DFT results

compound & space group & system & method & remark & result \\
\hline
Ni-Cu-Ga compound Ni3Cu2Ga & Cmmm & - & HSEsol+SOC & - & density of states within about 0.2 eV of the Fermi level 0.357 states/eV per atom \\
Sr-Au-Zn compound SrAu5Zn & - & (100)-oriented film, about 11 Å thick, with Ag for the outermost Au & PBEsol & - & density of states within about 0.2 eV of the Fermi level 0.376 states/eV per atom \\
Ti-Mo-Mn compound Ti2MoMn3 & P4/mmm & (110) surface, 6.2 Å film & PBEsol & - & density of states within about 0.2 eV of the Fermi level 1.094 states/eV per atom; spin polarisation near the Fermi level -33.98 %; largest spin moment on one atom 2.026 μB \\
Ni-Ga-Al compound Ni2Ga2Al & P-3m1 & - & HISS+SOC & - & density of states within about 0.2 eV of the Fermi level 0.204 states/eV per atom \\
Cd4SSe3 & C2/m & (010) surface, 9.8 Å film & PBEsol & - & density of states within about 0.2 eV of the Fermi level 0.256 states/eV per atom \\
Ta-Ga compound Ta5Ga3 & I4/mcm & (101) surface, 11.3 Å film & HSE12s & - & density of states within about 0.2 eV of the Fermi level 0.606 states/eV per atom \\
(10-10) ruthenium monoboride surface & P63/mmc & 9.8 Å film & PBEsol & - & density of states within about 0.2 eV of the Fermi level 0.422 states/eV per atom \\
Co-Pt compound CoPt3 & R-3m & (11-20) surface, 8.2 Å film & r²SCAN+rVV10 & - & density of states within about 0.2 eV of the Fermi level 0.961 states/eV per atom; spin polarisation near the Fermi level -42.32 %; largest spin moment on one atom 2.295 μB \\
Ti-Al compound Ti2Al3 & - & (100)-oriented film, about 8 Å thick ({110} on the underlying cubic axes) & PBEsol & - & density of states within about 0.2 eV of the Fermi level 0.821 states/eV per atom \\
(100) β-zirconium monosilicide surface & Cmcm & 5.6 Å film & HSE06 & - & density of states within about 0.2 eV of the Fermi level 0.545 states/eV per atom \\
(001) PtSbSe surface & P213 & 9.5 Å film & rev-vdW-DF2 & - & density of states within about 0.2 eV of the Fermi level 0.357 states/eV per atom \\
tantalum tungsten carbide TaWC2 & - & (11-20)-oriented film, about 7 Å thick, with Nb for the outermost Ta & PBEsol & - & density of states within about 0.2 eV of the Fermi level 0.583 states/eV per atom \\
Rh-Pt compound Rh7Pt2 & P-31m & (0001) surface, 13.2 Å film & r2SCAN & - & density of states within about 0.2 eV of the Fermi level 1.517 states/eV per atom \\
DyCuSn & P63mc & - & BLYP+U+SOC & - & density of states within about 0.2 eV of the Fermi level 0.169 states/eV per atom; largest spin moment on one atom 4.897 μB; largest orbital moment on one atom, in size 2.468 μB \\
La-Pd-Ga compound LaPd2Ga & R-3m & (11-20) surface, 13.1 Å film & rev-vdW-DF2 & - & density of states within about 0.2 eV of the Fermi level 0.582 states/eV per atom \\
Zr-Nb-Mo compound ZrNb2Mo2 & - & (001)-oriented film, about 9 Å thick (on the ordered crystal's own axes) & HSE06 & - & density of states within about 0.2 eV of the Fermi level 0.903 states/eV per atom \\
La-Y-Ru-Cu compound LaYRuCu & F-43m & - & WC & - & density of states within about 0.2 eV of the Fermi level 0.682 states/eV per atom; mean Fermi velocity 4.545 10⁵ m/s \\
Rh-Cu compound Rh8Cu & I4/mmm & (110) surface, 22.6 Å film & HSE06 & - & density of states within about 0.2 eV of the Fermi level 1.055 states/eV per atom \\
Hf-V-Au compound HfVAu4 & P4/mmm & (110) surface, 7.4 Å film & HSE06 & - & density of states within about 0.2 eV of the Fermi level 0.362 states/eV per atom; spin polarisation near the Fermi level -20.75 %; largest spin moment on one atom 2.518 μB \\
YGaGe & P3m1 & (11-20) surface, 10.3 Å film & r2SCAN & doubtful: the cell's symmetry or starting geometry may have kept it from a lower structure & density of states within about 0.2 eV of the Fermi level 0.362 states/eV per atom \\
Co-Pt compound Co4Pt & I4/m & - & PBEsol & - & density of states within about 0.2 eV of the Fermi level 1.090 states/eV per atom; spin polarisation near the Fermi level -68.47 %; shear modulus (Hill average) 105.0 GPa; Young's modulus (Hill average) 275.6 GPa; elastic constant C11 354.6 GPa; elastic constant C12 175.8 GPa \\
titanium zinc nitride Ti2ZnN & Cmcm & - & PBEsol & - & density of states within about 0.2 eV of the Fermi level 0.590 states/eV per atom \\
HfTa2SnSe8 & P2/m & sheet, 2 layers & HSE06+D3(BJ) & - & density of states within about 0.2 eV of the Fermi level 0.191 states/eV per atom \\
magnesium zinc aluminum germanide Mg3ZnAl3Ge2 & P-62m & - & r2SCAN & - & density of states within about 0.2 eV of the Fermi level 0.220 states/eV per atom \\
Y-Cu-Zn compound YCu4Zn2 & I4/mmm & - & vdW-DF3-opt1 & - & density of states within about 0.2 eV of the Fermi level 0.466 states/eV per atom \\
V-Mo compound VMo & Pmmn & - & r²SCAN+SOC & - & density of states within about 0.2 eV of the Fermi level 0.802 states/eV per atom \\
Mn-Fe-Ni compound MnFe4Ni & Amm2 & (010) surface, 5.7 Å film & HSE06 & - & density of states within about 0.2 eV of the Fermi level 0.221 states/eV per atom; spin polarisation near the Fermi level -16.28 %; largest spin moment on one atom 4.202 μB \\
Ti-Mo compound TiMo8 & C2/m & (100) surface, 18.0 Å film & LDA & - & density of states within about 0.2 eV of the Fermi level 0.664 states/eV per atom \\
Co-Pt-Ni compound CoPt2Ni3 & P-3m1 & - & LDA & - & density of states within about 0.2 eV of the Fermi level 1.440 states/eV per atom; spin polarisation near the Fermi level -72.74 %; largest spin moment on one atom 1.830 μB \\
YbPb3 & Pm-3m & - & TM & - & density of states within about 0.2 eV of the Fermi level 0.351 states/eV per atom \\
titanium nitride Ti4N5 & I4/m & (100) surface, 13.2 Å film & BEEF-vdW & - & density of states within about 0.2 eV of the Fermi level 0.226 states/eV per atom \\
Sc-Hf-Zr compound Sc8Hf2Zr & P-1 & (100) surface, 15.8 Å film & HSE06 & - & density of states within about 0.2 eV of the Fermi level 1.040 states/eV per atom \\